DFT results

According to DFT-r2SCAN, ScTi5Ru6 (Immm, orthorhombic) has a per-atom electron population of the occupied Sc(3d) states of 1.9, a DOS-weighted average of E − EF over occupied Sc 3d states of -2.42 eV, a per-atom electron population of the occupied Ti(3d) states of 2.7, a DOS-weighted average of E − EF over occupied Ti 3d states of -2.47 eV, a per-atom electron population of the occupied Ru(4d) states of 7.4 and a DOS-weighted average of E − EF over occupied Ru 4d states of -2.67 eV.

According to r2SCAN+rVV10, Rb2Sc2SnS6 (C2/m, monoclinic) has an electron effective mass m* of 0.72 mₑ.

At the r2SCAN+U level, Ba2V(BO3)2 (C2/m) shows a maximum spin moment within an atomic sphere of 2.28 μB.

According to DFT-r2SCAN, Y4As2PSe (P2/m) has an interband contribution to ε2 at 3 eV of 8.8 and an interband contribution to ε2 at 5 eV of 8.9.

According to DFT-r2SCAN, Nb2CoAu (P4/mmm, tetragonal) has an unscreened intraband plasma energy of 5.32 eV, a minimum unscreened plasma energy over polarizations of 3.93 eV, a ħω of the lowest plasmon of 12.74 eV, a localised surface plasmon Q factor (−ε1/ε2) for 633 nm light of 0.15, a solar energy absorption of an opaque layer of 36 % and a VLT (10 nm film) of 19 %.

At the r2SCAN+rVV10 level, K2PbHgI6 (P1, triclinic) shows a normalized first moment of the occupied Hg 5d projected density of states about the VBM of -6.24 eV, a per-atom electron population of the occupied I(5p) states of 5.5 and a normalized first moment of the occupied I 5p projected density of states about the VBM of -1.34 eV.

At the r2SCAN+rVV10 level, Ba6Bi2AsP (P2_1/c, monoclinic) shows an average Ba Bader charge of 1.27 e, an average Bi Bader charge of -1.88 e, an average As Bader charge of -1.92 e and an average P Bader charge of -1.94 e.

At the DFT-r2SCAN level, Zr3WFe8 (R3m, rhombohedral) shows a dNN(Fe–Fe) of 2.45 Å, a shortest Zr–Fe distance of 2.83 Å and a shortest W–Fe distance of 2.86 Å.

According to r2SCAN+rVV10, C16H10Se4 (P2_1/c, monoclinic) has a formation energy of 0.12 eV/atom.

At the DFT-r2SCAN level, Au6Zn5Al (C2/m, monoclinic) shows an elastic constant C46 of 0.2 GPa.

At the DFT-r2SCAN level, RbKAgH3 (P21/m) shows an energy above the convex hull of 48 meV per atom, an atomization energy per atom of 2.05 eV/atom and a ρ of 2.80 g/cm³.

According to r2SCAN+SOC, CsRbBrCl (F-43m, cubic) has a r²SCAN bandgap including SOC of 5.47 eV.